monoclinic Ge2TiF8 (#12) was studied in r²SCAN+rVV10, where its atomic volume equals 14.2 A^3/atom.

Pt3NbSe2Te6 (P3m1) was studied in r²SCAN+rVV10+SOC, where its atomic volume equals 25.0 A^3/atom.

tetragonal RhAl (#141) was studied in DFT (PBEsol), where its atomic volume equals 13.6 A^3/atom.

rhombohedral Sn4Ni2Pd (#166) (at 4 GPa) was studied in r2SCAN meta-GGA, where its atomic volume equals 18.4 A^3/atom.